First-principles data

compound	system	functional	remark	min(a, b, c) [angstrom]	length of the intermediate cell axis [angstrom]	longest lattice parameter [angstrom]	V per formula unit [Å^3]	maximum displacement from an ideal lattice site [angstrom]
α-PbO2-type (TiO2)_16 cell with La occupying 1 and P occupying 1 of the Ti positions	most stable arrangement identified, P1 cell fully relaxed at 0 GPa	r2SCAN+rVV10	not checked against measurements; the α-PbO2-type cell is partly reconstructed; the α-PbO2-type cell's phonons weren't tested	4.579	4.925	5.587	31.50	0.90